Calculated properties

With r2SCAN+D3(BJ), we obtain for HgAlTlSnBr4 [Cm] a volume of 31 Å³ per atom.